Computed values

We ran transition-state theory on optB88-vdW//r2SCAN+rVV10 on the reaction O-H* + HfCp2Me2 → O-Hf(C5H5)2Me* + CH4 (HfCp2Me2 = bis(cyclopentadienyl)dimethylhafnium) on a-SiO2 (4.1 OH/nm²) (A = 1.45 nm², P = 10 Pa) (remark: not checked against measurements; one patch of a glass that a learned potential made; the slab has a lower form) and found that its Arrhenius activation energy of desorption of the gaseous product (250 °C) is 0.11 eV and its log10 of the rate constant of desorption of the gaseous product in s⁻¹ (250 °C) is 11.6.